Calculated properties

1. monoclinic boron carbide (space group Cm), Se_C center, on the 2a site with 6 B neighbours at a mean 1.74 Å: G0W0 from r²SCAN + r²SCAN relaxation energies (remark: the host's gap may be too narrow; not converged with the cell's size; not checked against measurements) transition level above valence band (+2/0) 2.05 eV, transition level above valence band (0/-2) 3.32 eV
2. the gas-phase reaction Ru(C2H5)Cp(CO)2 + SiCl(OSiH3)3 → Ru(C2H5)Cl(CO)2 + Si(OSiH3)3(cyclo[CHCHCHCHCH]), second reactant: a molecular model of a chloride; surface modeled: silica: ωB97X-D3(BJ) activation entropy at 298 K and 1 bar (from separated reactants, singlet path) -248.9 J/(mol K), zero-point contribution to the activation enthalpy (from separated reactants, singlet path) 4.9 kJ/mol
3. amorphous In-Ga-Zn oxide (In:Ga:Zn = 2:1:3), O atom (bonded to 1 In, 1 Ga and 1 Zn; 2.68 Å from the defect) at interstitial H (charge +1; as a hydroxyl; nearest metals Zn at 2.3 Å, Ga at 2.5 Å, Ga at 2.6 Å, In at 2.6 Å and In at 2.9 Å): r2SCAN (remark: such values missed their lab check; a learned potential made the glass) quadrupole coupling C_Q of ¹⁷O 4.06 MHz, field-gradient asymmetry η 0.21
4. reaction AlH(iPr-amd)* → Al(iPr-amd)* + H* on Al/Cu-terminated η2-CuAl(001) (axes b < c < a), iPr-amd: N,N'-diisopropylacetamidinate: rev-vdW-DF2 (remark: the barrier may be far too high, as the path may not begin at the reactant's lowest pose) Al-H distance in the transition state (breaking bond) 2.91 Å, magnitude of the transition state's imaginary frequency (rigid slab) 78 cm-1, net Bader charge on the adsorbate in the transition state 0.12 e, zero-point correction to the forward barrier -0.01 eV
5. reaction Ru(CH2CHCH2)2(cod)* → Ru(CH2CHCH2)(CH2CCH2)(cod)* + H* on Ru(0001) precovered with 10.1 H per nm², 1.59 nm² cell, cod: 1,5-cyclooctadiene: r²SCAN+rVV10//rev-vdW-DF2 (remark: the same calculation in rev-vdW-DF2 missed its lab check on clean surfaces' barriers; the search may have missed a lower arrangement of the layer; any barrier to entering the layer is left out) energy of the transition state relative to the gas-phase reactant -0.76 eV
6. Al(CH₃)₃(ads) on (Al,Co)-terminated CoAl(110) with CO(ads) already present at 6.6 nm⁻², 0.91 nm² cell: rev-vdW-DF2 (remark: an adsorbed state may be short-lived) net Bader charge on the adsorbate 0.19 e, work function change on adsorption -0.43 eV, highest harmonic wavenumber of the adsorbate 3056 cm-1
7. cubic strontium titanate, Liᵢ center: r2SCAN distance from the Li atom to its nearest neighbour, O (charge +1) 1.88 Å
8. GaAlAs2 (P-4m2) with Mg on 12.5% of the Ga sites (1.4×10²¹ cm⁻³), ordered alloy, periodic array of neutral dopants, at the undoped r2SCAN lattice, no spin-orbit coupling: LAK on r²SCAN geometries (remark: the same calculation in HSE06 missed its lab check) optical effective mass along c (undoped host with as many holes in rigid bands) 0.527 m_e, optical effective mass perpendicular to c (undoped host with as many holes in rigid bands) 0.525 m_e
9. gas-phase dissociative ionization e⁻ + Sb(NEtMe)2(OH) → Sb(NEtMe)2⁺ + OH + 2 e⁻: B2GP-PLYP-D3(BJ)//ωB97X-D3(BJ) (remark: not checked against measurements) thermochemical threshold energy at 0 K 9.41 eV
10. bare Cu(100), ordered monolayer of the alcohol C8H18O (R-OH → RO* + ½ H2, R = octyl), 5.26 molecules per nm², 2 per cell: r²SCAN+rVV10 on rev-vdW-DF2 geometries (remark: not checked against measurements) reaction energy per molecule (from the uncoated surface and the gas, negative if favourable) -1.26 eV, work function of the uncoated surface 4.67 eV
11. cubic TiRu (space group Pm3̄m), vacancy-mediated migration of Y, on Ti's site, paired with a vacancy of Ti: RPBE on r²SCAN geometries (remark: not checked against measurements; an upper bound; activation energies built on it missed their lab check) migration barrier (in all three dimensions) 2.44 eV, top of the highest hop in which the guest moves (above the lowest guest-vacancy pair) 1.59 eV
12. an O vacancy near the interface of SiO2 on the polar faces of GaN, 1.1 Å into the amorphous SiO2 from interface 2, the N face, (000-1), of GaN against SiO2, total charge 0, reaction: Si-Si + HF → Si-F + H-Si: r²SCAN+rVV10 (remark: one path at one site in one model; not checked against measurements) energy of the initial state relative to the neutral site alone and HF in the gas -0.61 eV, energy of the final state relative to the neutral site alone and HF in the gas -0.63 eV
13. amorphous In-Ga-Zn-O (In:Ga:Zn = 10:1:1), O atom (bonded to 4 In; 2.87 Å from the defect) at an O vacancy with one H 2.5 Å away (charge -1; as H on metal; the missing O was bonded to 2 In and 1 Ga; the metals nearest to the vacant site are In at 1.4 Å, Ga at 1.6 Å, In at 2.2 Å, In at 3.2 Å and In at 3.5 Å): r2SCAN (remark: not checked against measurements; a learned potential made the glass; metals trap two of the electrons, and in HSE06 such forms are almost never as stable as charge +1; without the cell's charged background, about 0.2 eV higher per unit of positive charge; with the core hole its sign may differ) initial-state O 1s binding-energy shift (relative to its element's mean in the defect-free film) 0.20 eV, initial-state O 1s binding-energy shift (relative to the same atom without the defect) -0.06 eV
14. amorphous In-Ga-Zn-O (In:Ga:Zn = 3:1:1), Ga atom (neighbours O at 1.80, 1.84, 1.87 and 1.92 Å; nearest metal Zn at 2.91 Å; 5.99 Å from the defect) at an O vacancy holding one H (charge 0; as H on metal; the missing O was bonded to 2 In and 2 Zn; nearest metals Zn at 1.8 Å, In at 2.1 Å, Zn at 2.5 Å, In at 2.5 Å and Zn at 3.7 Å): LAK on r²SCAN geometries (remark: a learned potential made the glass; it may ionize in a larger cell; this form is never the stable one in HSE06) net s spin on the atom (in its PAW sphere) 0.007 electrons, net p spin on the atom (in its PAW sphere) 0.005 electrons, net d spin on the atom (in its PAW sphere) 0.001 electrons
15. I substituting for one Si atom at a depth of 2.8 Å in Si/Ti-terminated C54-TiSi₂(131), axes a < b < c: rev-vdW-DF2 (remark: this method missed its lab check on pure metals) substitution energy (I taken from gaseous HI minus ½ H2, Si returned to solid Si) 2.07 eV, segregation energy (from the like site 4.6 Å deep, negative if this site is favored) 0.05 eV
16. bimolecular gas-phase exchange HfH₂Cl₂ + SiH₄ → HfH₃Cl + SiH₃Cl: ωB97X-D3(BJ) reaction entropy at 298 K and 1 bar 9.5 J/(mol K), zero-point contribution to the reaction enthalpy -1.8 kJ/mol
17. amorphous In-Ga-Zn oxide (In:Ga:Zn = 3:2:1), O atom (bonded to 2 In, 1 Ga and 1 Zn; 3.86 Å from the defect) at interstitial H (charge +1; as a hydroxyl; nearest metals Ga at 2.4 Å, Ga at 2.6 Å, Ga at 2.6 Å, In at 2.6 Å and In at 2.9 Å): LAK on r²SCAN geometries (remark: such values missed their lab check; a learned potential made the glass; the sign means little, as η is near 1) quadrupole coupling C_Q of ¹⁷O 2.30 MHz
18. V_Al near the Si₃N₄/Al₀.₂₅Ga₀.₇₅N interface on the polar faces of Al₀.₂₅Ga₀.₇₅N, 5.8 Å into the Al0.25Ga0.75N from interface 1, the metal face, (0001), of Al0.25Ga0.75N against Si3N4, at a site bonded to 4 N: HSE06 (remark: one site in one model; the defect moves or rebonds away from this site; this method missed its lab check) transition level above valence band of amorphous Si3N4 (+3/0) 0.15 eV, transition level below conduction band of amorphous Si3N4 (+3/0) 4.29 eV
19. a-In₂O₃, reaction In-O + CH3OH → In-OCH3 + H-O of one molecule with one In-O bond, at one 2.23 Å bond picked for a low transition state, with the attacked In bonded to 5 O, and the leaving O to 4 In at angles of 95°, 109° and 111° to the bond: r²SCAN+rVV10 (remark: this method missed its lab check on reaction energies; a learned potential made the glass; other bonds change too; the search is unsure in glasses with a metal; the molecule falls apart with no barrier; includes a lasting rearrangement of the glass) reaction energy (from the free gas and the empty glass, negative if favourable) 1.51 eV
20. aqueous-phase reaction of HF₂⁻ with SiF₃-Si(OH)₃ (Si cluster model) that breaks the Si-Si bond, 3 further explicit waters, etchant at 1 mol/L, associative path: PBE0-D3(BJ)/SMD//B3LYP-D4 (remark: this method missed its lab check; the change with temperature is unreliable) log10 of the Eyring rate per bond in s⁻¹ (80 °C, 1 mol/L of etchant) 2.3
21. H elimination from adsorbed Si₃H₈ to adsorbed SiH₃SiH₂SiH₂ on Si-terminated PtSi(011) (lattice axes b < a < c) carrying 5.1 F/nm², 1.58 nm² cell: harmonic transition-state theory on r²SCAN+rVV10//rev-vdW-DF2 (remark: the same calculation in rev-vdW-DF2 missed its lab check on clean surfaces' barriers; any barrier to entering the layer is left out) log10 of the reaction probability per collision from the gas (300 °C, if the layer doesn't block it) -3.8
22. cubic diamond (carbon), Mg_C-S_C pair, charge +1, spin 1/2, about C3v symmetry, nucleus: C with 4 C at 1.50 to 1.60 Å and 1 Mg at 1.95 Å, 1.59 Å from the atom with the most spin, mean of 3 alike: HSE06 isotropic ¹³C hyperfine coupling a -2.29 MHz, axial ¹³C hyperfine coupling b (A∥ = a + 2b) 2.94 MHz, net spin on the atom (in its Voronoi cell) 0.018 electrons, net p spin on the atom (in its PAW sphere) 0.010 electrons
23. a-In-Ga-O (cation ratio In:Ga = 1:2), O atom (bonded to 2 In and 2 Ga; 3.16 Å from the defect) at an O vacancy holding one H (charge +1; as H on metal; the missing O was bonded to 3 Ga; nearest metals Ga at 1.6 Å, Ga at 2.8 Å, Ga at 2.9 Å, In at 3.1 Å and Ga at 3.5 Å): LAK on r²SCAN geometries (remark: such values missed their lab check; a learned potential made the glass; the sign means little, as η is near 1) quadrupole coupling C_Q of ¹⁷O 1.68 MHz
24. amorphous In-Ga-Zn-O (In:Ga:Zn = 2:3:1), In atom (bonded to 5 O and 1 H; to 6 O without the defect; 2.16 Å from the defect) at interstitial H (charge -1; as H on metal; nearest metals Ga at 1.7 Å, In at 2.2 Å, Ga at 2.8 Å, Zn at 2.9 Å and In at 3.0 Å): LAK on r²SCAN geometries (remark: such values missed their lab check, which had only other elements; a learned potential made the glass; usually not the lowest form at this charge; includes a lasting rearrangement of the glass) quadrupole coupling C_Q of ¹¹⁵In 105 MHz
25. Si₃N₄/GaN structure with polar interfaces, N atom (bonded to 1 H at 1.01 Å and 2 Si at 1.68 to 1.72 Å; 1.5 Å from the defect's centre; 4.8 Å into the amorphous Si3N4 from the interface at the Ga face (0001) of GaN) at an N vacancy (charge +3; 3.7 Å into the amorphous Si3N4 from the interface at the Ga face (0001) of GaN) in a stack: r²SCAN ΔSCF on HSE06 geometries (remark: atoms' shifts narrowly missed their lab check; one small model of the interface; includes a wider rearrangement of the stack; a bond of the stack has broken; a lower structure may be missing) core-level N 1s binding-energy shift (relative to the same atom without the defect) 1.70 eV
26. amorphous In-Ga-Zn oxide (In:Ga:Zn = 1:3:2), Ga atom (bonded to 4 O; 3.98 Å from the defect) at an O vacancy (charge 0; the missing O was bonded to 3 Ga; nearest metals Ga at 1.6 Å, Ga at 2.5 Å, Zn at 2.6 Å, Ga at 2.6 Å and Ga at 3.3 Å): HSE06 on r²SCAN geometries (remark: such values missed their lab check; a learned potential made the glass) quadrupole coupling C_Q of ⁷¹Ga 20.3 MHz
27. monoclinic (P21/c) HfO2 with Ba on 6.25% of the cation sites and compensating vacancies on 3.12% of the O sites, clamped to the polar phase's (111) plane at +2% biaxial strain, in its own lowest orientation, one quasi-random Hf30Ba2O62 cell: r2SCAN (remark: not checked against measurements; the monoclinic phase is strongly distorted) energy relative to the polar Pca21 film 10.3 meV per formula unit
28. O diffusion along the Σ5 (001) twist GB in fcc Ir: PBEsol (remark: the same calculation in r2SCAN missed its lab check) energy of the substitutional O above the most stable state of O there 0.04 eV, energy of the interstitial O above the most stable state of O there 0.00 eV
29. gas-phase ligand exchange Al(CH3CH(CH3)O)(CH3)2 + In(CH3)3 → Al(CH3)3 + In(CH3CH(CH3)O)(CH3)2: PW6B95-D3(BJ)//ωB97X-D3(BJ) (remark: not checked against measurements) reaction enthalpy at 298 K 73.7 kJ/mol
30. m-zirconia, Nᵢ center, net spin 0 μB at charge +3 and 1 μB at charge +2: HSE06 (remark: such energies were too low in their lab check) vertical emission energy if radiative (electron capture at charge +3) 2.72 eV
31. otherwise hydrogen-terminated Si(001) 2x1 surface with rebonded SB-type steps, reaction In(CH3)3(g) → In(CH3)2* + CH3* (dissociative adsorption) at two neighbouring rebonded atoms at a step's foot (bare Si and bare Si), 4.73 nm² cell: r²SCAN+rVV10 length of the new In-Si bond in the product 2.59 Å, length of the new C-Si bond in the product 1.89 Å
32. chlorine transfer from adsorbed SiCl₂N(CH₃)₂ to the Si-terminated HfSi(210) surface (b < c < a setting) to form adsorbed SiClN(CH₃)₂: r²SCAN+rVV10//rev-vdW-DF2 (remark: the same calculation in rev-vdW-DF2 missed its lab check) activation barrier from the adsorbed reactant 0.02 eV